| formula | symmetry | case | functional | remark | result |
|---|---|---|---|---|---|
| Cu4S3 | I41/amd | - | r2SCAN | doubtful: the average over energy may be far from the value at the Fermi level itself, and can even change the other way | density of states within about 0.4 eV of the Fermi level 0.411 states/eV per atom |
| FePtNi₁₄ | Amm2 | biaxially strained by -1.5% in the (100) plane | HSE06 | - | density of states within about 0.4 eV of the Fermi level 0.271 states/eV per atom; spin polarisation near the Fermi level -18.59 %; largest spin moment on one atom 3.324 μB |
| TaTiW₂ | P4₂/mmc | - | PBEsol | - | density of states within about 0.4 eV of the Fermi level 1.138 states/eV per atom; energy relative to the Fm-3m order 10.30 meV/atom |
| TiCr₂VC₂ | P6₃/mmc | at the lattice parameters of TiCr₂AlC₂ | r2SCAN | doubtful | density of states within about 0.4 eV of the Fermi level 0.622 states/eV per atom; spin polarisation near the Fermi level -8.08 %; largest spin moment on one atom 1.840 μB |
| Sc2ZrNiCu2Ga3 | Imm2 | - | HSE06 | - | density of states within about 0.4 eV of the Fermi level 0.341 states/eV per atom |
| Ir₂Pd₂CoNi₃Si₄ | Pmm2 | - | r2SCAN | - | density of states within about 0.4 eV of the Fermi level 0.506 states/eV per atom; energy relative to the Fmm2 order 3.504 meV/atom |
| TaMo3S7Te | P3m1 | - | mBEEF | - | density of states within about 0.4 eV of the Fermi level 0.237 states/eV per atom |
| Ba3Mg6Pt3Ag2Au | Fmm2 | -1.5% biaxial strain in the (010) plane | PBEsol | doubtful: the average over energy may be far from the value at the Fermi level itself, and can even change the other way | density of states within about 0.4 eV of the Fermi level 0.434 states/eV per atom |
| CuPbF₆ | P3̄ | - | N12 | doubtful | density of states within about 0.4 eV of the Fermi level 0.266 states/eV per atom; spin polarisation near the Fermi level -35.27 %; largest spin moment on one atom 0.700 μB |
| V₃Mn₂ReCo₃Pt₃ | P1̄ | biaxially strained by +1.5% in the (100) plane | optPBE-vdW | doubtful | density of states within about 0.4 eV of the Fermi level 0.867 states/eV per atom; spin polarisation near the Fermi level -3.62 %; largest spin moment on one atom 2.275 μB |
| MnZn₁₂ | Im3̄ | - | PBEsol+SOC | - | density of states within about 0.4 eV of the Fermi level 0.418 states/eV per atom; largest spin moment on one atom 2.772 μB; largest orbital moment on one atom, in size 0.014 μB |
| FePb₂SeTe₂ | C2/m | - | PBEsol | doubtful: the average over energy may be far from the value at the Fermi level itself, and can even change the other way | density of states within about 0.4 eV of the Fermi level 0.697 states/eV per atom |